First-principles data

- orthorhombic triiron aluminide in #71: DFT (r2SCAN) (remark: doubtful: it relaxed to a cell whose proportions differ from the given one's by over 8%) DOS within ~0.4 eV of EF 0.570 states/eV per atom, DOS spin polarization near EF -39.90 %, Voigt–Reuss–Hill shear modulus 45.82 GPa, Hill-averaged Young's modulus 125.5 GPa, highest spin moment of any atom 2.653 Bohr magnetons, VRH Poisson's ratio 0.370; vs measured: Fe3Al (D03, Fm-3m): Young's modulus 141 GPa (298 K); Fe3Al (Fm-3m): ordered moment 2.2 μB (for Fe, Fe site with eight Fe neighbours)
- orthorhombic In₄GaTe₄Se in #44, neutral missing Te atom (site 1 of 4), 30-atom cell: DFT (r2SCAN) DOS within ~0.4 eV of EF 0.369 states/eV per atom
- rhombohedral BaMgZn₂ in #166: hybrid DFT (HSE06) DOS within ~0.4 eV of EF 0.610 states/eV per atom, Voigt–Reuss–Hill shear modulus 10.36 GPa, Hill-averaged Young's modulus 27.84 GPa, C11 65.52 GPa, C12 20.64 GPa, C13 12.54 GPa
- MgCd2Y3Cu3 in Amm2: DFT (r2SCAN) DOS within ~0.4 eV of EF 0.705 states/eV per atom, mixing enthalpy with respect to P6̄2m MgYCu and P6̄2m CdYCu -6.212 meV/atom
- A15 V₃Pt: DFT (r2SCAN) DOS within ~0.4 eV of EF 1.151 states/eV per atom, Voigt–Reuss–Hill shear modulus 109.7 GPa, Hill-averaged Young's modulus 284.9 GPa, C11 433.3 GPa, C12 137.5 GPa, C44 89.61 GPa
- A15 V₃Pd in #223, Ru at the Pd position, 1 in 8: DFT (r2SCAN) DOS within ~0.4 eV of EF 1.176 states/eV per atom
- tetragonal CaAg₅F₈ in #82: hybrid DFT (HSE06) (remark: doubtful: the cells may be in different spin or electronic states, so their differences needn't come from the stated change) DOS within ~0.4 eV of EF 0.184 states/eV per atom
- Sc3RhZn8 in Cm, neutral Sc vacancy (next to 3 Rh, 1 Sc and 12 Zn), 36-atom cell: r2SCAN+SOC DOS within ~0.4 eV of EF 0.492 states/eV per atom
- trigonal W₂Mo₅CrN₈ in #156, C at the N position (site 5 of 8), 12.5% C: optB86b-vdW DOS within ~0.4 eV of EF 0.456 states/eV per atom
- cubic MnAl₁₂ in #204, Sn at the Al position, 1 in 24: hybrid DFT (HSE06) DOS within ~0.4 eV of EF 0.235 states/eV per atom
- tetragonal Mn₃Pd₄Zn in #139, In at the Zn position, 1 in 4: optPBE-vdW DOS within ~0.4 eV of EF 0.413 states/eV per atom, DOS spin polarization near EF 2.67 %, total magnetization of the cell 0.529 Bohr magnetons, highest spin moment of any atom 3.877 Bohr magnetons
- tetragonal RhIn₆ in #123, Zn at the In position (site 1 of 3), 4.17% Zn: BLYP DOS within ~0.4 eV of EF 0.433 states/eV per atom